Calculations on the (0001) surface of CsMo3S3 in P63/m (8.8 Å film) with WC yield a calculated Eg of 0.16 eV.